DFT-LDA predicts that Tb-doped polar orthorhombic ZrO2 (Pca2₁) with Tb on 6.25% of cation sites and charge-compensating vacancies on 1.56% of O sites (zero external stress, single Zr30Tb2O63 SQS cell, concerted ferroelectric switching by O migration across the cation layers via Pbcm) (remark: the same calculation in r2SCAN+rVV10 missed its lab check; real films switch at far lower fields) has a forward-switching intrinsic E_c, from the steepest gradient of the energy–polarization path of 16.3 MV/cm and an E_c (intrinsic, max. path slope, backward) of 14.8 MV/cm.
DFT-LDA gives polar orthorhombic (Pca21) HfO2 with Sc on 6.25% of the cation sites and W on 3.12% of the cation sites (zero external stress, single Hf29Sc2WO64 SQS cell, concerted ferroelectric switching by O migration across the cation layers via Pbcm) (remark: the same calculation in r2SCAN+rVV10 missed its lab check; real films switch at far lower fields) a forward-switching intrinsic E_c, from the steepest gradient of the energy–polarization path of 19.0 MV/cm and an E_c (intrinsic, max. path slope, backward) of 18.7 MV/cm.
r²SCAN+rVV10 predicts that titanium-doped Hf0.5Zr0.5O2 in the polar Pca2_1 phase, Ti on 12.5% of cation sites (biaxially strained (+2%) (111) film, single Hf14Zr14Ti4O64 SQS, coherent polarization reversal by exchange of the polar and nonpolar spacer layers) (remark: this method missed its lab check; real films switch at far lower fields) has a forward-switching intrinsic E_c, from the steepest gradient of the energy–polarization path of 8.3 MV/cm and an E_c (intrinsic, max. path slope, backward) of 8.8 MV/cm.
r²SCAN+rVV10 gives polar orthorhombic (Pca21) ZrO2 with N on 3.12% of the anion sites and compensating vacancies on 1.56% of the O sites ((111) film at -2% biaxial strain, Zr32O61N2 cell, uniform polarization reversal with oxygen crossing the cation planes, through Pbcm) (remark: this method missed its lab check; real films switch at far lower fields) a forward-switching intrinsic E_c, from the steepest gradient of the energy–polarization path of 14.4 MV/cm and an E_c (intrinsic, max. path slope, backward) of 14.1 MV/cm.
r2SCAN meta-GGA gives polar orthorhombic (Pca21) HfO2 with Gd on 6.25% of the cation sites and compensating vacancies on 1.56% of the O sites ((111) film at -1% biaxial strain, one quasi-random Hf30Gd2O63 cell, uniform polarization reversal through the tetragonal structure) (remark: the same calculation in r2SCAN+rVV10 missed its lab check; real films switch at far lower fields) a forward-switching intrinsic E_c, from the steepest gradient of the energy–polarization path of 14.3 MV/cm and an E_c (intrinsic, max. path slope, backward) of 11.4 MV/cm.
DFT (PBEsol) gives tin-doped ZrO2 in the polar Pca2_1 phase, Sn on 6.25% of cation sites ((111) layer under equibiaxial strain of 0%, one Zr30Sn2O64 special quasi-random cell, domain-wall-free polarization reversal through the tetragonal phase) (remark: the same calculation in r2SCAN+rVV10 missed its lab check; real films switch at far lower fields) a forward-switching intrinsic E_c, from the steepest gradient of the energy–polarization path of 10.2 MV/cm and an E_c (intrinsic, max. path slope, backward) of 9.9 MV/cm.
r2SCAN meta-GGA gives polar orthorhombic (Pca21) HfO2 with Sc on 12.5% of the cation sites and compensating vacancies on 3.12% of the O sites ((111) film at +2% biaxial strain, one quasi-random Hf28Sc4O62 cell, uniform polarization reversal with the polar and spacer layers swapping roles) (remark: the same calculation in r2SCAN+rVV10 missed its lab check; real films switch at far lower fields) a forward-switching intrinsic E_c, from the steepest gradient of the energy–polarization path of 7.7 MV/cm and an E_c (intrinsic, max. path slope, backward) of 10.6 MV/cm.
DFT (PBEsol) gives La-doped polar orthorhombic Hf0.5Zr0.5O2 (Pca2₁) with La on 12.5% of cation sites and charge-compensating vacancies on 3.12% of O sites ((111) film with ε_xx = ε_yy = 0% in the film plane, one Hf14Zr14La4O62 SQS supercell, homogeneous reversal via space group Pbcm, O atoms traversing the cation planes) (remark: the same calculation in r2SCAN+rVV10 missed its lab check; includes an atom's hop to another site; real films switch at far lower fields) a forward-switching intrinsic E_c, from the steepest gradient of the energy–polarization path of 16.8 MV/cm and an E_c (intrinsic, max. path slope, backward) of 29.4 MV/cm.
DFT (PBEsol) predicts that polar orthorhombic (Pca21) HfO2 with Sc on 6.25% of the cation sites and compensating vacancies on 1.56% of the O sites ((001) film at -2% biaxial strain, one quasi-random Hf30Sc2O63 cell, uniform polarization reversal through the tetragonal structure) (remark: the same calculation in r2SCAN+rVV10 missed its lab check; real films switch at far lower fields) has a forward-switching intrinsic E_c, from the steepest gradient of the energy–polarization path of 14.9 MV/cm and an E_c (intrinsic, max. path slope, backward) of 14.3 MV/cm.
DFT-LDA gives wurtzite AlN with silicon substituted on 6.25% of cation sites and a compensating cation-vacancy concentration of 2.08% of cation sites ((0001) film, -3% biaxial strain, Al44Si3N48 SQS cell, homogeneous polarization switching via the h-BN-like structure) (remark: the same calculation in r2SCAN+rVV10 missed its lab check; real films switch at far lower fields) a forward-switching intrinsic E_c, from the steepest gradient of the energy–polarization path of 47.8 MV/cm and an E_c (intrinsic, max. path slope, backward) of 48.1 MV/cm.
r2SCAN meta-GGA predicts that polar orthorhombic ZrO2 (space group Pca2₁) ((101) orientation, -2% biaxial strain, uniform P reversal, polar ↔ spacer layer exchange) (remark: the same calculation in r2SCAN+rVV10 missed its lab check; real films switch at far lower fields) has a forward-switching intrinsic E_c, from the steepest gradient of the energy–polarization path of 7.2 MV/cm and an E_c (intrinsic, max. path slope, backward) of 7.2 MV/cm.
r²SCAN+rVV10 predicts that wurtzite GaN with Zn on 16.7% of the cation sites and Hf on 16.7% of the cation sites ((0001) film at 0% biaxial strain, one quasi-random Ga32Zn8Hf8N48 cell, uniform polarization reversal through the layered hexagonal structure) (remark: this method missed its lab check; real films switch at far lower fields) has a forward-switching intrinsic E_c, from the steepest gradient of the energy–polarization path of 30.8 MV/cm and an E_c (intrinsic, max. path slope, backward) of 31.1 MV/cm.